DFT results

Calculations on Bi5SbTe6 (P3m1) with PET-MAD-S 1.6+D3(BJ) (machine-learned potential) yield a compression modulus of 31 GPa.